formula  system  functional  remark  result
thermal ALD of Pt on Pt(111) from Pt(CH3)2(cod), then chd  doses: 10 Pa for 2 s then 100 Pa for 10 s, with 5 s purges, chd: 1,3-cyclohexadiene, cod: 1,5-cyclooctadiene  a mean-field microkinetic model on RPBE//rev-vdW-DF2 (worse than guessing on published processes)  this model missed its lab check; the precursor already loosens a ligand as it lands; the model has no sink for the precursor's carbon, so any that stays limits growth; no growth of Pt; that may be false, as this functional puts deposition too far uphill  net Pt gain per ALD cycle at a substrate temperature of 100 °C 0.00 atoms/nm²; net Pt gain per ALD cycle at a substrate temperature of 200 °C 0.00 atoms/nm²; net Pt gain per ALD cycle at a substrate temperature of 300 °C 0.00 atoms/nm²; net Pt gain per ALD cycle at a substrate temperature of 400 °C 0.00 atoms/nm²
Pt(CH₂CHCH₂)₂/SiH₃N(CH₃)₂ thermal ALD process for PtSi on Si-terminated PtSi(011) (b < a < c)  doses: 10 Pa for 2 s then 100 Pa for 10 s, with 5 s purges  a mean-field microkinetic model on rev-vdW-DF2 (worse than guessing on published processes)  this model missed its lab check; growth from the precursor alone may be false; the model has no sink for the precursor's carbon, so any that stays limits growth; saturation is unsure, as dense layers rebuild the surface; self-limited growth  net Pt gain per ALD cycle at a substrate temperature of 100 °C 2.7 atoms/nm²; net Si gain per ALD cycle at a substrate temperature of 100 °C 2.7 atoms/nm²